DFT results

Task: estimate the r²SCAN result for trigonal Al2NP (#156).
Answer: V/N 15 Å3/atom